Computed values

Crystal & Symmetry & Case & Functional & Remark & Result \\
\hline
ordered Hf0.5Zr0.5O2 & No. 115 & - & PET-MAD-S 1.6 (machine-learned potential) & - & average volume per atom 11.2 Å³/atom \\
ordered Sn0.5Ge0.5O2 & No. 65 & -0.8% [100] uniaxial strain & rigid-ion Morse (force field) & without LO-TO splitting & top zone-centre optical mode 925 1/cm \\
Nb4Pt3P8 & P-4m2 & - & PBEsol & - & calculated bandgap 0.00 eV \\
AlCoPtNi & No. 47 & - & LDA & - & calculated bandgap 0.00 eV \\